Computed values

With RPBE//rev-vdW-DF2, we obtain for the HCN adsorbate on the NiAl(110) slab with mixed Al–Ni termination and a pre-existing adlayer of 7.5 Al(CH3) units per nm² (supercell area of 0.94 nm²) (remark: the same calculation in rev-vdW-DF2 missed its lab check on clean surfaces; an adsorbed state may be short-lived) an adsorption energy E_ads (negative = bound) of 0.56 eV and a weakening of adsorption relative to the clean surface (positive if weaker) of 0.97 eV.
With RPBE on rescaled rev-vdW-DF2 geometries, we obtain for outward diffusion of N at the Mo(110) surface (1.8 N atoms/nm², from its most stable site up to 2.15 Å deep to that on the surface) an energy barrier for the entire pathway, neglecting zero-point vibrational energy of 0.23 eV.
Calculations on an interstitial O atom next to N at a substitutional site in diamond cubic elemental silicon (charge 0, spin 1/2, about C1 symmetry, nucleus: Si with 4 Si at 2.35 to 2.36 Å, 3.73 Å from the atom with the most spin) with DD-PBE0 on HSE06 geometries (remark: the isotropic part lacks core polarization) yield a ²⁹Si a_iso of -31.3 MHz and an anisotropic part b of the silicon-29 hyperfine interaction (where A∥ = a + 2b) of -3.87 MHz.
Calculations on tetrakis(dimethylamido)hafnium adsorbed on amorphous InGaZnO4 surface with an OH density of 6.9 nm⁻² (surface cell area 1.16 nm²) with transition-state theory on r2SCAN+rVV10 (remark: not checked against measurements; a lower, reacted state exists; one patch of a glass that a learned potential made; the slab has a lower form) yield an Arrhenius activation energy Ea,des for desorption of the intact molecule, T = 250 °C of 2.70 eV, a log10(A_des / s⁻¹) for molecular desorption at 250 °C of 23.0, a log10(k_des/s⁻¹) for molecular desorption at 150 °C of -9.2, a log10(k_des/s⁻¹) for molecular desorption at 250 °C of -3.1, a log10(k_des/s⁻¹) for molecular desorption at 350 °C of 1.1 and a log10(k_des/s⁻¹) for molecular desorption at 450 °C of 4.1.
With DD-r2SCAN, we obtain for an interstitial N atom in α-quartz silicon(IV) oxide (space group P3221, #154) (net magnetization 1 μB (q = -2), 0 μB (q = -3), metastable geometry for q = -3) (remark: one charge is never the lowest (negative U); an unsure charge correction) a configuration-coordinate difference ΔQ between the q = -2 and q = -3 equilibrium geometries of 10.02 amu^½ Å and a max. atomic displacement, -2/-3 of 0.67 Å.
Calculations on a C atom (in C2H6N; bonded to 3 H and N; one of 2 alike) of the adsorbed product of the step Hf(NMe2)4 → Hf(NMe2)3* + NMe2* on Ge(100)-p(2×2) (clean, buckled dimers) (surface concentration Γ = 0.78 nm⁻²) with HSE06 ΔSCF on r2SCAN+rVV10 geometries (remark: not checked against measurements; the product may have lower forms) yield a C 1s ΔBE (ref.: C bound to 3 H and 1 N in gaseous Hf[N(CH3)2]4) of -1.02 eV.
With RPBE ΔSCF on r2SCAN+rVV10 geometries, we obtain for an Al atom (bonded to 3 C, and to 3 Ru of the surface) of intact adsorbed AlMe3 on bare Ru(0001) (coverage 0.99 per nm²) (remark: its lab check passed, but had no case like this; its calibration, in a metal, may not carry over; at best metastable, as a reacted form is lower) an EB(Al 2p3/2) (EF = 0, calibrated to one experimental line) of 72.63 eV.
With HSE06-D3(BJ)//r2SCAN+rVV10 with a CCSD(T) cluster correction, we obtain for the reaction Al(CH3)3(g) + H* → Al(CH3)2* + CH4(g) (exchange with a surface group; the two bonds swap partners) at a surface C atom on hydrogen-terminated 4H-SiC(000-1) surface (cell area 0.98 nm²) (remark: not checked against measurements) an initial-state adsorption energy ΔE_ads (negative if energetically favourable) of -0.54 eV, an overall reaction energy ΔE (isolated reactants → isolated products) of -0.84 eV, a reaction energy ΔEr before product desorption, referenced to the separated reactants of -1.02 eV and a volatile by-product desorption energy of 0.18 eV.
Calculations on the aqueous cleavage of the Si-O bond of Si(OH)3-OAl(OH)3⁻ (a cluster model of a silicate of Al) by water (3 additional explicit water molecules, pure water, associative mechanism) with r2SCAN-D4/SMD//B3LYP-D4 (remark: this method missed its lab check; the change with temperature is unreliable; the metal has fewer neighbors than in many solids, so may react far more easily than its film; the metal may hold too few waters; forms with a further bridge, which can be much lower, were left out) yield a common logarithm of the transition-state theory (TST) rate per bond per second in pure water at 80 °C of -2.7 and a common logarithm of the transition-state theory (TST) rate per bond per second in pure water at 160 °C of -1.6.
With HSE06, we obtain for MoSi2-type Zr2Pd (r2SCAN-relaxed structure) a vF (Fermi-surface average) of 6.25 ×10⁵ m/s.
Calculations on the loss of one H atom from adsorbed CH3CH2CH2CH2 to the Ir(211) surface, leaving CH3CH2CHCH2* and H* with optB88-vdW//rev-vdW-DF2 (remark: not checked against measurements) yield a reaction energy at infinite separation of the adsorbed species of -0.76 eV.
With r2SCAN, we obtain for a F substitutional on P in zincblende gallium monophosphide (charge state 0, optimized geometry with off-center F, similar to an interstitial-vacancy complex) a F–Ga distance for the 2 nearest Ga atoms among the neighbors of F and of its initial site of 2.01 Å, a spring constant for stretching between fluorine and each of the 2 closest gallium atoms adjacent to it or to its initial position of 2.9 eV/Å², a F–Ga distance (3rd to 4th nearest Ga among the neighbors of F and of its initial site) of 2.93 Å and a radial force constant for the 3rd to 4th shortest F–Ga contacts (counting Ga atoms neighbouring F or its unrelaxed site) of 0.1 eV/Å².
With PBEsol on r2SCAN+rVV10 geometries, we obtain for an unsupported (001) nanosheet comprising 6 cationic layers of orthorhombic Pca21-HfO2 (polar c axis, 2 F⁻ adsorbed on the positive surface and 2 O replaced by F on the negative surface per 26 Å² cell, faces labeled by the as-cut polarization) (remark: not checked against measurements; the film left that phase as it relaxed, and what it became depends on the search) a surface excess energy per unit area, averaged over the top and bottom surfaces and referenced to the crystal and free HF and H2O at 0 K of -0.151 J m-2, an E − E_ref (ref.: bulk monoclinic P21/c with isolated HF and H2O at 0 K) of 18.7 meV per cation and an E_vac(P+ face) − E_vac(P− face) of 0.00 eV.
Calculations on SiH2 on clean TiN(100) (molecularly adsorbed at 0.86 per nm²) with r2SCAN+rVV10 (remark: this method missed its lab check) yield an adsorption energy (negative if bound) of -3.09 eV.
With PBE0-D3(BJ)//ωB97X-D3(BJ), we obtain for the gas-phase dissociative electron attachment e⁻ + APTES → CH3CH2OSi(CH2CH2CH2)(OCH2CH3)2 + NH2⁻ (parent molecule: (3-aminopropyl)triethoxysilane) (remark: not checked against measurements) a thermochemical threshold Eth(0 K) of 3.00 eV.
Calculations on the band of the antisymmetric N-H stretch of weakly hydrogen-bonded NH2 bonded to Si (4 modes per cell) at the reacting site before the step N-H* + SiMe3(NMe2) → N-SiMe2(NMe2)* + CH4 on (0001) face of beta-Si3N4 carrying 6.0 NH2 sites and 6.0 NH sites per nm² (1.5 nm² surface cell) with PBEsol yield an average length of the stretching bonds of 1.023 Å.